DFT results

PBEsol predicts that the (11-20) surface of ZnHfN2 (space group No. 166) (13.2 Å thick layer) has a conduction band minimum below the vacuum level of 2.95 eV. HSE06 gives the (11-20) surface of CdHg4Se2Te3 (space group No. 160) (4.5 Å thick layer) a conduction band minimum below the vacuum level of 3.67 eV. PBEsol predicts that the (100) surface of TlHfS2Cl (space group No. 11) (16.0 Å thick layer) has a conduction band minimum below the vacuum level of 4.24 eV. r2SCAN gives the (001) surface of Sr3SiO (space group No. 62) (7.0 Å thick layer) a conduction band minimum below the vacuum level of 1.67 eV.